Q: What does PBEsol give for the (112̄0) surface plane of GaInAsSb (space group #160) (8.6 Å thin film)?
A: The γ_surf is 0.53 J/m2.

Q: What does PET-OMat-S (machine-learned potential) give for the (11-20) surface of AlInO3 (space group R3c) (10.3 Å film)?
A: The γ_surf is 1.18 J/m2.

Task: estimate the PET-OMat-S (machine-learned potential) result for the (101̄0) surface plane of MgTe (space group #186) (7.9 Å thin film).
Answer: γ_surf 0.32 J/m2

Task: estimate the PET-OMat-S (machine-learned potential) result for the (0001) surface of Ni2In3 (space group P-3m1) (16.1 Å film).
Answer: γ_surf 0.95 J/m2

Q: What does PBEsol give for the (112̄0) surface plane of ordered Ta₀.₅Nb₀.₅C (space group #187) (9.1 Å thin film)?
A: The γ_surf is 2.78 J/m2.

Q: What does LDA give for the (11-20) surface of RhCo (space group P-6m2) (8.0 Å film) (remark: doubtful: it includes the strain energy of another functional's geometry)?
A: The γ_surf is 2.88 J/m2.

Q: What does PBEsol give for the (100) surface plane of Si₂CGe (space group #115) (12.2 Å thin film)?
A: The γ_surf is 0.65 J/m2.

Q: What does LDA give for the (11-20) surface of Al2GaP2As (space group P3m1) (3.9 Å film)?
A: The γ_surf is 0.80 J/m2.

Q: What does SevenNet-l3i5 (machine-learned potential) give for the (112̄0) surface plane of CaCd₂P₂ (space group #164) (6.4 Å thin film)?
A: The γ_surf is 0.63 J/m2.

Q: What does LDA give for the (010) surface plane of Cs₃OCl (space group #62) (6.7 Å thin film) (remark: doubtful: it includes the strain energy of another functional's geometry)?
A: The γ_surf is 0.35 J/m2.

Q: What does PBE give for the (010) surface plane of PtNiSi₂ (space group #26) (11.7 Å thin film)?
A: The γ_surf is 1.96 J/m2.

Task: estimate the MACE-MPA-0 (machine-learned potential) result for the (010) surface plane of orthorhombic ZnSb (space group #61) (11.7 Å thin film).
Answer: γ_surf 0.33 J/m2

Task: estimate the PET-MAD-S 1.6+D3(BJ) (machine-learned potential) result for the (110) surface plane of rock-salt SrO (5.4 Å thin film).
Answer: γ_surf 1.67 J/m2

Q: What does PBEsol give for the (11-20) surface of GaAlNAs (space group R3m) (5.4 Å film)?
A: The γ_surf is 0.58 J/m2.

Q: What does revPBE give for the (001) surface plane of beta-tin Si (space group #141) (22.4 Å thin film) (remark: doubtful: it includes the strain energy of another functional's geometry)?
A: The γ_surf is 0.95 J/m2.
Experiment gives Si (Fd-3m) a surface energy of 1.23 J/m² ({111} implied).

Q: What does PBEsol give for the (010) surface of GeSiO4 (space group P21/c) (6.6 Å film) (remark: doubtful: it includes the strain energy of another functional's geometry)?
A: The γ_surf is 1.13 J/m2.

Task: estimate the SevenNet-l3i5 (machine-learned potential) result for the (001) surface plane of MgCuAs (space group #129) (19.0 Å thin film).
Answer: γ_surf 0.48 J/m2

Task: estimate the r2SCAN result for the (010) surface plane of PdNiSi₂ (space group #11) (10.1 Å thin film) (remark: doubtful: it includes the strain energy of another functional's geometry).
Answer: γ_surf 1.72 J/m2

Task: estimate the PBEsol result for the (100) surface of RuCoSi2 (space group P21) (13.7 Å film).
Answer: γ_surf 2.69 J/m2

Q: What does r2SCAN+D3(BJ)-ATM give for the (010) surface plane of Ga₃AlAs₂P₂ (space group #8) (3.9 Å thin film)?
A: The γ_surf is 0.77 J/m2.

Q: What does PBEsol give for the (110) surface plane of ZrPtGe (space group #216) (8.7 Å thin film)?
A: The γ_surf is 2.11 J/m2.

Task: estimate the MACE-MPA-0 (machine-learned potential) result for the (111) surface plane of LuIn₃ (space group #221) (7.7 Å thin film).
Answer: γ_surf 0.62 J/m2

Task: estimate the PET-OMat-S (machine-learned potential) result for the (110) surface of half-Heusler TiCoSb (space group F-43m) (8.3 Å film).
Answer: γ_surf 1.72 J/m2

Q: What does PET-OMAD-S (machine-learned potential) give for the (001) surface plane of NbV₂Si₆ (space group #21) (6.4 Å thin film)?
A: The γ_surf is 2.21 J/m2.